HSE06 run on CuMoFe2Pt4 (P4/mmm), -0.75% equibiaxial strain in (001) finished: net moment = 0.95 μB/atom
rev-vdW-DF2 run on As4Te3S3 (Cm) finished: theoretical smallest direct gap = 0.734 eV
PBEsol run on Ba2ScNbO6 (Amm2), -4.5% equibiaxial strain in (010) finished: lattice constant a = 7.838 Å, lattice constant b = 5.987 Å, lattice constant c = 5.566 Å, density = 6.467 g/cm³, mean distance to the nearest neighbour = 2.093 Å, shortest distance from Ba to its first shell of neighbours = 2.668 Å
PBEsol+DMFT run on CuTi2Sb3 (P-4m2), [100]–[001] shear strain: +3.6% finished: largest lasting moment of a d shell in the paramagnet = 0.244 μB, largest instantaneous moment of a d shell = 1.666 μB, mass enhancement of the quasiparticles = 1.208
PBEsol+SOC run on MnZn2Al6 (P-62c) finished: net moment = 0.14 μB/atom
HSE12 run on CaPtO3 (Cmcm) finished: theoretical smallest direct gap = 3.676 eV
PBEsol run on Zr2Ge (P4/nmm) finished: elastic constant C33 = 280.9 GPa, elastic constant C44 = 70.93 GPa, Poisson's ratio (Hill average) = 0.287, longitudinal speed of sound in a polycrystal = 5.367 km/s, transverse speed of sound in a polycrystal = 2.931 km/s, elastic Debye temperature = 361.7 K
AM05 run on W5Mo4Fe (P4/mmm) finished: net moment = 0.21 μB/atom
HSE06+D3(BJ) run on BaP2O4H4 (Ccce), [001] axis strained uniaxially by +0.5% finished: theoretical band gap = 6.52 eV
PBEsol run on YScAu2Cd2 (P4/mmm) finished: density of states within about 0.2 eV of the Fermi level = 0.459 states/eV per atom
r2SCAN run on Zr2Fe2GeSb (I-42d), spin-polarized, FM finished: density of states within about 0.4 eV of the Fermi level = 0.366 states/eV per atom, spin polarisation near the Fermi level = -84.57 %, largest spin moment on one atom = 1.912 μB
r2SCANh run on Li2AgF3 (P-3m1), pressure: 6 GPa finished: theoretical band gap = 3.61 eV